Cs2OSeCl4 in Cmcm / r2SCAN+rVV10 / avg. Bader vol. (Cs): 36.7 Å3 / avg. Bader vol. (O): 19.4 Å3 / avg. Bader vol. (Se): 15.5 Å3 / avg. Bader vol. (Cl): 32.3 Å3
AgZnAl in P3m1, no. 156 / r²SCAN / CIE L*: 91 / a* (CIELAB colour): 0.00 / yellowness (b*): 2 / chroma (C*_ab): 2
Cs2TlIrI6 in Fm-3m / r2SCAN shifted to the HSE06 gap + SOC / static refractive index n(0): 2.47 / electronic contribution to the dielectric constant: 6.09 / optical constant n at 589 nm: 3.29 / direct-transition absorption onset at α = 1 × 10⁴ cm⁻¹: 1.91 eV / computed absorption onset relative to the band gap: 0.13 eV / direct-transition absorption onset at α = 10 × 10⁴ cm⁻¹: 2.22 eV
AgCuRuF6 in P42nm, no. 102 / r²SCAN / atomic volume: 13.6 Å³ per atom
Li2MgPdF6 in P1, no. 1 / r2SCAN + SOC / valence-band spin-splitting energy: 0.00 meV / conduction-band spin splitting: 2 meV
C7H8S3 in P212121, no. 19 / r2SCAN+rVV10 shifted to the HSE06 gap / direct-transition absorption onset at α = 1 × 10⁴ cm⁻¹: 4.43 eV / computed absorption onset relative to the band gap: 0.02 eV / direct-transition absorption onset at α = 10 × 10⁴ cm⁻¹: 4.53 eV / α_dir(589 nm): 0.00 per μm / limiting efficiency of a 0.5-micrometre-thick solar cell based on the direct absorption spectrum: 0.0 %
DyPaS4 in P2/m / r2SCAN+rVV10 shifted to the HSE06 gap / index of refraction at 589 nm approximately perpendicular to the bc-plane: 2.43 / refractive index for 589 nm light polarised parallel to the b-axis: 2.74 / index of refraction at 589 nm for light polarized 8° from the c-axis: 2.78
Fr2TlEuF6 in Fm-3m, no. 225 / r²SCAN / atomic volume: 23.4 Å³ per atom